Formula  Space group  Case  Method  Total magnetic moment per atom [μB/atom]
CrSn$_{2}$O$_{6}$  No. 136  -0.8% uniaxial strain along [110]  r2SCAN  0.22